DFT results

Q: What does r²SCAN give for a zirconium antisite on the aluminum site (Zr$_{Al}$) in Al3 Zr1 (space group I4/mmm, tetragonal) (Al site (4e) in the ZrAl3-type structure)?
A: The relaxation volume (200-site supercell) is 10.6 Å³, the distance from the defect atom to the nearest Al atom is 2.87 Å, the displacement of the Zr defect atom from the center of its site is 0.19 Å and the Bader charge of the Zr defect atom is 0.65 e.

Q: What does detailed balance with unit sticking on optB88-vdW//rev-vdW-DF2 give for Ni(EtCp)2 adsorbed on Al/Ni-terminated NiAl(110) (remark: the same calculation in rev-vdW-DF2 missed its lab check on binding energies)?
A: The log10 of the desorption rate constant in s⁻¹ (200 °C) is 7.5, the log10 of the desorption rate constant in s⁻¹ (300 °C) is 9.4 and the log10 of the desorption rate constant in s⁻¹ (400 °C) is 10.7.

Q: What does r²SCAN give for an O atom (bonded to 2 In and 2 Zn; 3.31 Å from the defect) at an O vacancy (charge +2; the missing O was bonded to 2 In and 1 Zn; nearest metals In at 2.1 Å, Zn at 2.2 Å, In at 2.6 Å, In at 3.3 Å and In at 3.4 Å) in amorphous phase of In-Ga-Zn-O with 10:1:1 cation stoichiometry (remark: not checked against measurements; a learned potential made the glass; without the cell's charged background, about 0.2 eV higher per unit of positive charge; with the core hole its sign may differ)?
A: The initial-state O 1s binding-energy shift (relative to its element's mean in the defect-free film) is -0.23 eV and the initial-state O 1s binding-energy shift (relative to the same atom without the defect) is 0.04 eV.

Task: estimate the r2SCAN ΔSCF on r2SCAN+rVV10 geometries result for a Cl atom (bonded to Al) of intact adsorbed AlCl3 on pristine rhodium (111) substrate (surface concentration Γ = 1.01 nm⁻²) (remark: not checked against measurements; at best metastable, as a reacted form is lower).
Answer: core-level Cl 2p3/2 binding-energy shift (relative to Cl bonded to Al in gaseous AlCl3, after adding the adsorbate-free surface's work function) -3.18 eV, initial-state part of the Cl 2p3/2 shift (relative to Cl bonded to Al in gaseous AlCl3, after adding the adsorbate-free surface's work function) -0.99 eV and final-state (screening) part of the Cl 2p3/2 shift (relative to Cl bonded to Al in gaseous AlCl3, after adding the adsorbate-free surface's work function) -2.19 eV

Q: What does HSE06-D3(BJ)//r2SCAN+rVV10 give for the reaction Br* + H* → HBr(g) (recombinative desorption) at an atom of a step's edge and the lower terrace's nearest (C-Br and Si-H) on H-covered 4H-SiC(0001) with bilayer steps, apart from the reacting sites (2.62 nm² surface cell) (remark: not checked against measurements; a state with two lone dangling bonds may have a lower, spin-polarized form)?
A: The reaction energy (to the separated products) is 2.88 eV.

Task: estimate the ωB97X-D3(BJ) result for the gas-phase ligand exchange MoF6 + Al(N(CH3)2)3 → Mo(N(CH3)2)F5 + Al(N(CH3)2)2F.
Answer: reaction entropy at 298 K and 1 bar 53.3 J/(mol K) and zero-point contribution to the reaction enthalpy -1.2 kJ/mol

Task: estimate the HSE result for interstitial molybdenum (Mo$_{i}$) in wurtzite GaN (minimum-energy configuration at every charge state) (remark: not checked against measurements).
Answer: relaxation volume (charge +2, Fermi level at the valence band top) 17.7 Å³, relaxation volume (charge +2, Fermi level at the conduction band bottom) 29.9 Å³, slope of the formation energy with tensile biaxial strain in the (001) plane (charge +2, Fermi level at the valence band top) -423 meV/%, slope of the formation energy with tensile strain under uniaxial stress along [100] (charge +2, Fermi level at the valence band top, minimum over orientations) -185 meV/% and slope of the formation energy with tensile strain under uniaxial stress along [100] (charge +2, Fermi level at the valence band top, maximum over orientations) -123 meV/%

Task: estimate the r2SCAN+rVV10//rev-vdW-DF2 result for the reaction cyclo[CH(SiI)CHCHCHCH]* → cyclo[CH(Si)CHCHCHCH]* + I* on Si-terminated TiSi(210) (axes b < c < a) (remark: not checked against measurements).
Answer: reaction energy (each species adsorbed separately) 0.24 eV

Q: What does ωB97M(2)//PBE0-D3(BJ) give for the gas-phase reaction Al(OiPr)3 + H2S → Al(OiPr)2(SH) + iPrOH (remark: not checked against measurements; the saddle lies below the separated products; the reactants first form a complex; the barrier from the reactants' complex may be much higher)?
A: The activation enthalpy at 298 K (one step, from separated reactants) is -19.1 kJ/mol.

Task: estimate the rev-vdW-DF2 result for the band of the rock of AsH2 bonded to Ge (one mode per cell) at the reacting site after the step AsH3(g) → AsH2* + H* (at neighbouring atoms of two dimers in one row (bare Ge and bare Ge)) on adsorbate-free Si(001)-(2x1) (cell area 2.4 nm²) (remark: not checked against measurements; the product may have lower forms).
Answer: infrared intensity (per cell, field normal to the surface) 2.6 km/mol

Task: estimate the r2SCAN-D4//ωB97X-D3(BJ) result for the gas-phase abstraction Nb((CH3)3CN)(N(CH3)2)3 + H → Nb(CH3C(CH2)(CH3)N)(N(CH3)2)3 + H2 (remark: the same calculation in ωB97M-V missed its lab check on transition metals' reaction enthalpies).
Answer: reaction enthalpy at 298 K -19.1 kJ/mol

Q: What does r2SCAN+rVV10 give for monoclinic (P21/c) Hf0.5Zr0.5O2 with Ca on 3.12% of the cation sites and compensating vacancies on 1.56% of the O sites (clamped to the polar phase's (001) plane at -3% biaxial strain, in its own lowest orientation, one quasi-random Zr16Hf15CaO63 cell)?
A: The mean Bader charge of Ca is 1.56 e, the mean Bader charge of Hf is 2.71 e, the mean Bader charge of Zr is 2.67 e and the mean Bader charge of O is -1.35 e.

Q: What does r²SCAN give for Al on Ga's site with added H near the interface of amorphous HfO2 on amorphous InGa3Zn2O8 (3.0 Å into the amorphous InGa3Zn2O8 from interface 1) (remark: one site in one model; not checked against measurements)?
A: The binding energy (positive if bound) relative to a free H atom (Fermi level at the VBM of amorphous InGa3Zn2O8) is 4.99 eV, the binding energy (positive if bound) relative to a free H atom (Fermi level at mid-gap of amorphous InGa3Zn2O8) is 4.14 eV and the binding energy (positive if bound) relative to a free H atom (Fermi level at the CBM of amorphous InGa3Zn2O8) is 3.28 eV.

Task: estimate the rev-vdW-DF2 with spin-orbit coupling result for the AbA BcB CbC BcB polytype of 4-layer WSe$_{2}$ (anion positions in capital letters, lowest atomic plane first) (remark: not checked against measurements).
Answer: mean electrostatic potential at layer 2's atoms minus layer 1's (from the bottom) -41.9 mV, mean electrostatic potential at layer 3's atoms minus layer 2's (from the bottom) -1.4 mV and mean electrostatic potential at layer 4's atoms minus layer 3's (from the bottom) -9.3 mV

Q: What does PBE0-D3(BJ)//ωB97X-D3(BJ) give for the reactant complex of the gas-phase silylation RhCl(CO)2 + SiH2Cl2 → Rh(SiHCl2)(CO)2 + HCl (singlet) (remark: not checked against measurements)?
A: The enthalpy at 298 K relative to the separated reactants is -78.0 kJ/mol.

Q: What does r²SCAN give for an added Ru atom in a-Nb$_{2}$O$_{5}$ (for q = +4, averaged over cells with only the lowest-energy site of each counted) (remark: a learned potential made the glass)?
A: The Bader charge of Ru is 1.90 e and the net spin moment is 2 μB.

Q: What does ωB97M-V/SMD//B3LYP-D4 give for the Ga(OH)F(H$_{2}$O)-OGa(OH)$_{2}$(H$_{2}$O) cluster model of Ga$_{2}$O$_{3}$ at the second transition state of Ga–O cleavage by F⁻(aq) (3 further explicit waters, etchant at 1 mol/L, a path on which the metal first binds the new group; at this point: Ga-O breaks)?
A: The Ga-O Wiberg bond order (bond to the leaving group) is 0.11, the intrinsic atomic orbital charge on the central Ga is 1.40 e and the intrinsic atomic orbital charge on the leaving O is -0.84 e.

Task: estimate the transition-state theory on optB88-vdW//r2SCAN+rVV10 result for the reaction [C4H9S]* + TaCl5 → Cl* + [C4H9S]TaCl4* at a full inhibitor layer of butanethiol (bound by BuSH → C4H9S* + ½ H2; 5.9 per nm²), less one molecule per cell, on bare Mo(110) (1.54 nm² cell, gas at 10 Pa) (remark: not checked against measurements; from a constrained structure, not a true saddle; other bonds change too; the top may be a constrained point on the way into the layer; with estimated vibrations).
Answer: log10 of the reverse rate constant in s⁻¹ (400 °C) -4.3

Task: estimate the DFT-LDA result for P42/nmc ZrO$_{2}$ containing 1.56% uncompensated V_O per O site (epitaxially matched to polar-phase (111) at +2% in-plane biaxial strain, oriented to minimize its own energy, Zr$_{32}$O$_{63}$ cell) (remark: not checked against measurements).
Answer: shortest edge of the pseudocubic cell 5.066 Å, middle edge of the pseudocubic cell 5.066 Å and longest edge of the pseudocubic cell 5.163 Å

Task: estimate the PBE0-D3(BJ) result for the gas-phase reaction SbBr → Sb + Br.
Answer: bond dissociation enthalpy at 298 K 263.2 kJ/mol and reaction entropy at 298 K and 1 bar 94 J/(mol K)

Q: What does GGA-PBEsol give for substitutional hafnium (Hf$_{Ag}$) in face-centered cubic Ag (remark: this method missed its lab check)?
A: The change in formation energy at a hydrostatic volume change of -1.5% is 47 meV, the change in formation energy at a hydrostatic volume change of +1.5% is -42 meV, the change in formation energy at -2% biaxial strain in the (111) plane is 81 meV, the change in formation energy at +2% biaxial strain in the (111) plane is -42 meV, the change in formation energy at -1% strain under uniaxial stress along [100] is 5 meV and the change in formation energy at +1% strain under uniaxial stress along [100] is -6 meV.

Task: estimate the r2SCAN+rVV10//rev-vdW-DF2 result for the reaction Al(acac)* → Al* + acac* on Ni(111) (acac: acetylacetonate) (remark: this method puts whole depositions too far uphill).
Answer: reaction energy (each species adsorbed separately) 1.16 eV

Task: estimate the HSE result for a silver substitutional on silicon (Ag$_{Si}$) in α-quartz SiO$_{2}$ (minimum-energy configuration at every charge state) (remark: depends on the cell's size; not checked against measurements).
Answer: change in formation energy at a hydrostatic volume change of -1.5% (charge -1, Fermi level at the valence band top) 91 meV, change in formation energy at a hydrostatic volume change of +1.5% (charge -1, Fermi level at the valence band top) -80 meV, change in formation energy at -2% biaxial strain in the (001) plane (charge -1, Fermi level at the valence band top) 170 meV, change in formation energy at +2% biaxial strain in the (001) plane (charge -1, Fermi level at the valence band top) -97 meV, change in formation energy at -1% strain under uniaxial stress along [100] in the most favourable orientation (charge -1, Fermi level at the valence band top) 23 meV and change in formation energy at +1% strain under uniaxial stress along [100] in the most favourable orientation (charge -1, Fermi level at the valence band top) -63 meV

Task: estimate the HSE06 on r2SCAN geometries result for an O atom (bonded to 2 In, 1 Ga and 1 Zn at 1.92 to 2.12 Å) in amorphous phase of In-Ga-Zn-O with 3:1:2 cation stoichiometry (melt-quench model no. 7, without defects) (remark: such values missed their lab check; a learned potential made the glass).
Answer: quadrupole coupling C_Q of ¹⁷O -1.02 MHz